Simulation summary

[DFT-r2SCAN] TiCrIn5 (Cmmm): volume = 21.7 Å3/atom
[DFT-r2SCAN] KNa11BiNb3O16 (P1): volume = 12.8 Å3/atom
[DFT-HSE06] BaWSe4 (Pnma): volume = 33.0 Å3/atom
[DFT-r2SCAN] HgRh2S4 (Fd-3m): volume = 19.0 Å3/atom
[DFT-r2SCAN] PbSiO4 (I41/amd): volume = 11.6 Å3/atom
[DFT-HSE06] Zn2Ta2NF11 (Fmmm), no spin: volume = 15.8 Å3/atom
[DFT-r2SCAN] RbTa3Mo6Si18N36 (P-6): volume = 13.0 Å3/atom
[DFT-r2SCAN] Ba3HgSnSe2S2F4 (C2221): volume = 25.1 Å3/atom
[r2SCAN+rVV10] Cs3SiB11H2 (C2/m): volume = 14.2 Å3/atom
[DFT-HSE06] Cu4Si4As4SeS3 (Cm): volume = 19.7 Å3/atom
[DFT-r2SCAN] LiMg2ZnInO5 (P1): volume = 12.2 Å3/atom
[DFT-r2SCAN] Sc4S4Br (I4/m): volume = 20.1 Å3/atom
[DFT-r2SCAN] CaAcAlHfO6 (P21): volume = 12.2 Å3/atom
[DFT-r2SCAN] LaRuIrSi2 (I-4m2): volume = 17.8 Å3/atom
[DFT-r2SCAN] VNiB3 (I41/amd): volume = 7.8 Å3/atom
[DFT-r2SCAN] SrSn3F12 (C2): volume = 16.1 Å3/atom